Compound  Space group  Theory  Result
BaNi2AsP  I4mm  r²SCAN  Ba 5d PDOS at EF (states/eV/Ba atom) 0.53; Ni 3d PDOS at EF (states/eV/Ni atom) 0.78; As 4s PDOS at EF (states/eV/As atom) 0.035; As 4p PDOS at EF (states/eV/As atom) 0.55; P 3p PDOS at EF (states/eV/P atom) 0.54
Cu2MnGe (copper manganese germanide)  P4/mmm  r²SCAN  Cu 3d PDOS at EF (states/eV/Cu atom) 0.090; Mn 3d PDOS at EF (states/eV/Mn atom) 0.43; Ge 4s PDOS at EF (states/eV/Ge atom) 0.030; Ge 4p PDOS at EF (states/eV/Ge atom) 0.26